{"formula": "orthorhombic Ga1 La2 Te1", "sg": "Cmcm", "xc": "r²SCAN", "lattice constant a [Å]": 4.655, "lattice constant b [Å]": 24.51, "lattice constant c [Å]": 4.429, "density [g/cm³]": 6.244, "mean distance to the nearest neighbour [Å]": 3.117, "shortest distance from Ga to another atom [Å]": 2.803}
{"formula": "trigonal B2 Hf3 N1", "sg": "P3̄m1", "case": "same cell size and shape as Hf₃C₂N", "xc": "HSE06", "theoretical band gap [eV]": 0.0}
{"formula": "Co5Ti6", "sg": "Immm", "case": "on the lattice of Co5Al6", "xc": "PET-OMat-S (machine-learned potential)", "bulk modulus [GPa]": 227}
{"formula": "tetragonal Cu3 Ga1 Sn4 Sr2", "sg": "P4̄m2", "xc": "PBEsol", "energy of formation [eV/atom]": -0.4}